DFT results

Q: What does r2SCAN+rVV10 give for an m-Hf₀.₅Zr₀.₅O₂ (010) slab in vacuum (P21/c, 6 cation layers) (layered Hf/Zr ordering, 1 adsorbed HCl per face, 27 Å² surface cell) (remark: not checked against measurements; sensitive to the arrangement of H)?
A: The absolute vacuum-level difference between the two surfaces is 0.04 eV and the ionization potential change ΔI compared with the bare slab (bulk valence band top to vacuum level, both faces averaged) is 0.19 eV.

Q: What does r2SCAN on r2SCAN+rVV10 geometries give for a substrate-free HfO₂ film 6 cation layers thick, cut parallel to the (001) plane of the antipolar Pbca crystal (reference cell for hkl: 10.0 × 5.2 × 5.0 Å, O → NH substitutions per face: 2 per 52 Å²) (remark: not checked against measurements; sensitive to the arrangement of H)?
A: The absolute vacuum-level difference between the two surfaces is 0.00 eV.

Q: What does HSE06 on r2SCAN+rVV10 geometries give for an m-ZrO₂ (100) slab in vacuum (P21/c, 6 cation layers) (2 HCl(ads) per side per cell, cell area 28 Å²) (remark: not checked against measurements; sensitive to the arrangement of H)?
A: The absolute vacuum-level difference between the two surfaces is 0.00 eV and the ionization potential change ΔI compared with the bare slab (bulk valence band top to vacuum level, both faces averaged) is 0.89 eV.